Compound & System & Method & Remark & Result \\
\hline
reaction Al(iPr-amd)(CH3)* → Al(iPr-amd)* + CH3* on Al-terminated Ni2Al3(10-11) & iPr-amd: N,N'-diisopropylacetamidinate & optB88-vdW//rev-vdW-DF2 & this method puts whole depositions too far uphill & energy change of the surface reaction, each species adsorbed on its own 0.37 eV \\
CF$_{3}$C(O)O(ads) → CF$_{3}$CO(ads) + O(ads) on the Ir(100) surface & - & optB88-vdW//rev-vdW-DF2 & not checked against measurements & energy change of the surface reaction, each species adsorbed on its own -0.13 eV \\
MoO$_{2}$Cl$_{2}$* + SiI$_{3}$* → MoO$_{2}$Cl* + SiClI$_{3}$* on the Mo/Si-terminated tetragonal MoSi$_{2}$(110) surface & - & rev-vdW-DF2 & this method puts whole depositions too far uphill & energy change of the surface reaction, each species adsorbed on its own 0.58 eV \\
decomposition of N$_{2}$O* to N$_{2}$* + O* over Rh(111) in the presence of coadsorbed cyclopentadienyl (Cp) at 1.9 nm⁻² & 1.57 nm² cell & RPBE//rev-vdW-DF2 & not checked against measurements & energy change of the surface reaction, each species adsorbed on its own -2.35 eV \\
Nb$_{2}$O$_{5}$ (amorphous) & reaction Nb-O + H2S → Nb-SH + H-O of one molecule with one Nb-O bond, lowest found in a search over such bonds & r2SCAN+rVV10 & this method missed its lab check on reaction energies; a learned potential made the glass; the search is unsure in glasses with a metal; the attacked bond doesn't fully break & energy of the product minus that of the free molecule plus the empty glass -0.70 eV \\
(101) face of α-cristobalite (SiO$_{2}$) bearing 4.9 single silanols (≡Si–OH) per square nanometre & reaction O-TaCl3(OH)* + H2O → O-TaCl2(OH)2* + HCl (co-reactant's ligand exchange; following O-H* + TaCl5 → O-TaCl4* + HCl and then O-TaCl4* + H2O → O-TaCl3(OH)* + HCl; the grafted Ta is bonded to one O and one OH of the surface), 1.63 nm² cell & HSE06-D3(BJ)//r2SCAN+rVV10 with a ωB97M-V cluster correction & not checked against measurements & net energy change from isolated reactants to isolated products 0.09 eV; reaction energy from isolated reactants to adsorbed products (before desorption) -0.32 eV; energy of desorption of the volatile reaction product 0.41 eV \\
reaction Si$_{3}$H$_{8}$* → SiH$_{3}$SiH$_{2}$* + SiH$_{3}$* on the Ni/Si termination of NiSi(111) precovered by Cp at 1.9 per nm² & 1.54 nm² cell & RPBE//rev-vdW-DF2 & not checked against measurements & energy change of the surface reaction, each species adsorbed on its own -1.51 eV \\
otherwise H-passivated 4H-SiC (11$\bar{2}$0) surface & reaction SiH2Cl* + H* → SiH2* + HCl(g) (elimination from an adsorbed fragment; the group's Cl leaves with the other site's H) at two bonded surface atoms (Si-SiH2Cl and C-H), 1.07 nm² cell & HSE06-D3(BJ)//r2SCAN+rVV10 with a ωB97M-V cluster correction & not checked against measurements; the reference surface relaxed to a lower form & reaction energy to the separated products 3.09 eV; surface reaction energy before desorption of the gaseous product 2.89 eV; energy of desorption of the volatile reaction product 0.20 eV \\
(100) silicon with a 2×1 dimer reconstruction and every dimer atom singly H-terminated & etch step (*Si)2(*SiH)SnH + H(g) → (*Si)(*SiH)SnH2 + *Si• (H• breaking the Sn-Si back bond, from the Sn side; Sn in place of the reacting Si atom), 1.18 nm² cell & rev-vdW-DF2//r2SCAN+rVV10 & not checked against measurements & ΔE$_{rxn}$ from isolated reactants to product -0.95 eV \\
the reaction AlFI* → AlI* + F* on Al-terminated NiAl(100) & - & rev-vdW-DF2 & this method puts whole depositions too far uphill & energy change of the surface reaction, each species adsorbed on its own -0.42 eV \\
decomposition of surface-bound HCOOH to surface-bound COOH and H on Mo(110) with 10.7 coadsorbed CO per nm² & 1.12 nm² cell & optB88-vdW//rev-vdW-DF2 & not checked against measurements & energy change of the surface reaction, each species adsorbed on its own -0.13 eV \\
CH$_{2}$NH(a) → CH$_{2}$N(a) + H(a) on Ti$_{5}$Si$_{3}$(0001)-Si/Ti & - & optB88-vdW//rev-vdW-DF2 & not checked against measurements; the program warned about an electronic state & energy change of the surface reaction, each species adsorbed on its own -1.62 eV \\
Ge(111) capped by a monolayer of F, one on each topmost Ge & etch step (*Ge)2GeF2 + Cl2(g) → (*Ge)GeClF2 + *GeCl (Cl2 breaking the Ge-Ge back bond; once the site has reacted with 1 F2), 1.25 nm² cell & ωB97M-V//r2SCAN+rVV10 & not checked against measurements; an adsorbed atom starts beneath the surface; other bonds change too & reaction energy referenced to the separated reactants -1.54 eV \\
decomposition of adsorbed CH$_{2}$CH(CH)O to adsorbed CH$_{2}$CHO and adsorbed CH on the Pt(111) surface & - & r2SCAN+rVV10//rev-vdW-DF2 & not checked against measurements & energy change of the surface reaction, each species adsorbed on its own -1.31 eV \\
reaction Al(N(CH3)2)2(Cp)* → Al(N(CH3)2)(Cp)* + N(CH3)2* on Al-terminated D023-ZrAl3(110) & - & optB88-vdW//rev-vdW-DF2 & this method puts whole depositions too far uphill & energy change of the surface reaction, each species adsorbed on its own -0.52 eV \\
reaction AlH(Me-amd)* → Al(Me-amd)* + H* on Al/Ru-terminated RuAl(110) & Me-amd: N,N'-dimethylacetamidinate & r2SCAN+rVV10//rev-vdW-DF2 & this method puts whole depositions too far uphill; the slab's lower magnetic state isn't used & energy change of the surface reaction, each species adsorbed on its own 0.14 eV \\
Si$_{0.5}$Ge$_{0.5}$(100)(2×1) with two Cl per dimer (one on each atom) & etch step (*Si)2(*SiCl)GeCl + H(g) → (*Si)(*SiCl)GeHCl + *Si• (H• breaking the Ge-Si back bond, from the Ge side), at a site with one Ge that starts bonded to Cl at 2.16, Si at 2.40, Si at 2.41 and Si at 2.46 Å, whose 2.41 Å bond breaks, 1.22 nm² cell & RPBE//r2SCAN+rVV10 & not checked against measurements; one random arrangement of the alloy; the product isn't quite the equation's & reaction energy ΔE at the best site identified (product minus isolated reactants) -0.78 eV \\
GeSe$_{2}$ (amorphous) & reaction Se-Se + CH3OH → Se-OCH3 + H-Se of one molecule with one Se-Se bond, at one 2.31 Å bond picked for a low product, with the attacked Se bonded to 1 Se and 1 Ge, and the leaving Se to 1 Se and 1 Ge at an angle of 108° to the bond & r2SCAN+rVV10 & this method missed its lab check on reaction energies; a learned potential made the glass & energy of the product minus that of the free molecule plus the empty glass 0.68 eV \\
Mo(NH$_{3}$)P(PF$_{3}$)$_{3}$(ad) → Mo(NH$_{3}$)(PF$_{3}$)$_{3}$(ad) + P(ad) on β-Mo$_{2}$N(001) (Mo/N-terminated) & - & rev-vdW-DF2 & this method puts whole depositions too far uphill & energy change of the surface reaction, each species adsorbed on its own -0.47 eV \\
the reaction SiH3N(C(CH3)(NCH(CH3)2))(CH(CH3)2)* → iPr-amd* + SiH3* on Cu(111) & iPr-amd: N,N'-diisopropylacetamidinate & RPBE//rev-vdW-DF2 & not checked against measurements; a lower, chelated state may have been missed & energy change of the surface reaction, each species adsorbed on its own -0.29 eV \\
La$_{2}$Si$_{2}$O$_{7}$ (amorphous) & reaction Si-O + H2 → Si-H + H-O of one molecule with one Si-O bond, at one 1.61 Å bond picked as typical, with the attacked Si bonded to 4 O, and the leaving O to 1 Si and 2 La at angles of 100° and 143° to the bond & r2SCAN on r2SCAN+rVV10 geometries & the same calculation in r2SCAN+rVV10 missed its lab check on reaction energies; a learned potential made the glass; other bonds change too; the search is unsure in glasses with a metal; the attacked bond doesn't fully break & energy of the product minus that of the free molecule plus the empty glass 1.23 eV \\
Ga$_{2}$O$_{3}$ (amorphous) & reaction Ga-O + H2S → Ga-SH + H-O of one molecule with one Ga-O bond, at one 1.88 Å bond picked as typical, with the attacked Ga bonded to 4 O, and the leaving O to 3 Ga at angles of 123° and 136° to the bond & rev-vdW-DF2 on r2SCAN+rVV10 geometries & the same calculation in r2SCAN+rVV10 missed its lab check on reaction energies; a learned potential made the glass; other bonds change too; the search is unsure in glasses with a metal; the molecule falls apart with no barrier; includes a lasting rearrangement of the glass & energy of the product minus that of the free molecule plus the empty glass 1.84 eV \\
reaction Sc(Me-amd)(Cp)* → Sc(Cp)* + Me-amd* on Sc/Si-terminated ScSi(010) (axes c < a < b) & Me-amd: N,N'-dimethylacetamidinate & rev-vdW-DF2 & this method puts whole depositions too far uphill & energy change of the surface reaction, each species adsorbed on its own 1.40 eV \\
hydroxylated anatase TiO$_{2}$(001) with 4.7 terminal OH/nm² & etch step *Ti + *OH + HCl(g) → *Ti-Cl + H2O(g) (HCl turning OH into H2O), 1.28 nm² cell & RPBE//r2SCAN+rVV10 & not checked against measurements; other bonds change too & energy of reaction at the most favorable site found, from isolated reactants to desorbed products -0.06 eV \\
amorphous As2Se3 & reaction Se-Se + H2 → Se-H + H-Se of one molecule with one Se-Se bond, lowest found in a search over such bonds & r2SCAN+rVV10 & this method missed its lab check on reaction energies; a learned potential made the glass & energy of the product minus that of the free molecule plus the empty glass 0.00 eV \\
Si$_{3}$H$_{8}$(a) → SiH$_{3}$SiH$_{2}$SiH$_{2}$(a) + H(a) on Si-terminated Mo$_{3}$Si(110) predosed to a coverage of 5.9 I atoms/nm² & 1.35 nm² cell & rev-vdW-DF2 & not checked against measurements; it may split as it lands & energy change of the surface reaction, each species adsorbed on its own 0.38 eV \\
reaction AlCpI* → AlI* + (Cp)* on Al/Cu-terminated θ-CuAl2(101) & - & optB88-vdW//rev-vdW-DF2 & this method puts whole depositions too far uphill & energy change of the surface reaction, each species adsorbed on its own 0.07 eV \\
cyclo[CCH$_{2}$CHCHCH]* + * → cyclo[CCHCHCHCH]* + H* on HfN(100) (Hf/N-terminated) & - & r2SCAN+rVV10//rev-vdW-DF2 & not checked against measurements & energy change of the surface reaction, each species adsorbed on its own -1.07 eV \\
Si$_{3}$H$_{8}$(a) → SiH$_{3}$SiHSiH$_{3}$(a) + H(a) on Si-terminated NbSi$_{2}$(10$\bar{1}$2) predosed to a coverage of 6.5 Br atoms/nm² & 1.53 nm² cell & optB88-vdW//rev-vdW-DF2 & not checked against measurements; the surface itself rearranges; an adsorbed state may be short-lived; the layer rearranges into a higher form than its reference, and a lower one may exist & energy change of the surface reaction, each species adsorbed on its own 0.29 eV \\
reaction Ru(dmbd)(CO)3* → Ru(dmbd)(CO)2* + CO* on Ru(10-15) & dmbd: 2,3-dimethylbutadiene & optB88-vdW//rev-vdW-DF2 & this method puts whole depositions too far uphill; a bond is so stretched that an adsorbate may be little more than its pieces & energy change of the surface reaction, each species adsorbed on its own -1.04 eV \\
the reaction CH3CH(C)NCHCNC(CH2)CH2* → CH3CH(C)NCHCNC(CH)CH2* + H* on Ni(111) & - & rev-vdW-DF2 & not checked against measurements & energy change of the surface reaction, each species adsorbed on its own 0.43 eV \\
bare bixbyite In2O3(111) & etch step *OH + *OH → *O + H2O(g) (H2O forming from OH and a neighbouring OH; once the site has reacted with 2 HCl), 1.78 nm² cell & r2SCAN+rVV10 & not checked against measurements; the initial surface may have a lower form; the product is barely a minimum & reaction energy to the adsorbed final state, before desorption 1.51 eV \\